First-principles data

adsorbed MoCl5 on β-Ga2O3(010) after fluorination to 2.9 terminal plus 8.7 bridging F per nm², coverage 0.73 per nm², intact
functional: r2SCAN+rVV10
remark: the surface is metastable, as it has a lower form; at best metastable, as a reacted form is lower in r2SCAN+rVV10
closest bonding distance of adsorbate Cl to surface Ga: 2.39 Å
closest bonding distance of adsorbate Mo to surface F: 2.01 Å
largest Mo-Cl bond length change, adsorbed minus free molecule: 0.239 Å

ZrCl4 on a GaN(0001) slab with 75% as many F as top Ga atoms, coverage 0.95 per nm², intact
functional: r2SCAN+rVV10
remark: the slab has an unscreened polarization field; a bond of the surface opens
closest bonding distance of adsorbate Cl to surface Ga: 2.32 Å
closest bonding distance of adsorbate Zr to surface F: 2.09 Å
largest Zr-Cl bond length change, adsorbed minus free molecule: 0.341 Å